Calculated properties

compound & symmetry & method & CBM effective mass [m_e] \\
\hline
Rb$_2$CoPu$_3$O$_{12}$ & R$\bar{3}$m & r2SCAN meta-GGA & 1.80 \\
CaLa4Si3O13 & P63 & r2SCAN meta-GGA & 4.90 \\
Cs3LiIrO4 & C2/c & r2SCAN meta-GGA & 21.00 \\
NaMnTiS3 & P-1 & r2SCAN meta-GGA & 1.20 \\
KNaHgTe2 & I-4m2 & r2SCAN+rVV10 & 0.12 \\
Cs2NaNdF6 & Fm-3m & r2SCAN meta-GGA & 0.47 \\
MoNF$_3$ & P$\bar{1}$ & r2SCAN+rVV10 & 50.00 \\
K$_3$La$_2$BiS$_6$ & C2/m & r2SCAN+rVV10 & 0.92 \\
Na3Ni2GaO6 & C2/m & r2SCAN+U & 3.30 \\
Pu$_2$H$_4$Se & R$\bar{3}$m & r2SCAN meta-GGA & 4.30 \\
C26H20N2O4S4 & P-1 & r2SCAN+rVV10 & 3.60 \\
Li$_3$Sc$_2$PuTe$_6$ & C2/m & r2SCAN+rVV10 & 9.90 \\